Task: estimate the LDA result for orthorhombic C9 Cs1 Ga1 Te2 (Fmmm).
Answer: magnetic moment per atom 0.0 μB per atom

Q: What does r²SCAN give for hexagonal C2 Li1 Nb1 S2 Ta1 Zr1 (P6$_{3}$mc)?
A: The magnetic moment per atom is 0.0 μB per atom.

Task: estimate the r²SCAN result for rhombohedral Al3 Ni1 Ta2 (R$\bar{3}$m).
Answer: magnetic moment per atom 0.0 μB per atom

Task: estimate the r²SCAN result for arsenolite (As$_{4}$O$_{6}$) (Fd$\bar{3}$m).
Answer: magnetic moment per atom 0.0 μB per atom

Q: What does HSE give for zinc-blende ZnS (F-43m)?
A: The magnetic moment per atom is 0.0 μB per atom.

Task: estimate the HSEsol result for triclinic Mg3 Si1 Te12 Zn8 (P1).
Answer: magnetic moment per atom 0.0 μB per atom

Task: estimate the r²SCAN result for NaPd2PtSi2 (Imm2).
Answer: magnetic moment per atom 0.0 μB per atom

Q: What does r²SCAN give for rhombohedral B4 Ni1 (R$\bar{3}$m)?
A: The magnetic moment per atom is 0.0 μB per atom.

Task: estimate the r²SCAN result for orthorhombic C1 Ge1 La3 (Pnma) (remark: the magnetic order is undecided).
Answer: magnetic moment per atom 0.1 μB per atom

Q: What does r²SCAN+rVV10 give for monoclinic Br3 O1 Ta1 (C2/m)?
A: The magnetic moment per atom is 0.0 μB per atom.

Task: estimate the r²SCAN+U result for B-V$_{2}$O$_{5}$ (C2/c).
Answer: magnetic moment per atom 0.0 μB per atom

Task: estimate the r²SCAN result for orthorhombic Cs2 Mg1 Te4 Zn2 (Ibam).
Answer: magnetic moment per atom 0.0 μB per atom

Q: What does r²SCAN give for MoGaGe (Pnma)?
A: The magnetic moment per atom is 0.2 μB per atom.

Q: What does r²SCAN give for cubic Ni16 Si7 Sm6 (Fm$\bar{3}$m) (remark: 4f moments left out; the magnetic order is undecided)?
A: The magnetic moment per atom is 0.1 μB per atom.

Q: What does r²SCAN give for cubic H2 O1 Zn1 (P2$_{1}$3)?
A: The magnetic moment per atom is 0.0 μB per atom.

Q: What does GGA-PBEsol give for K3Li5Bi2 (P-3m1)?
A: The magnetic moment per atom is 0.0 μB per atom.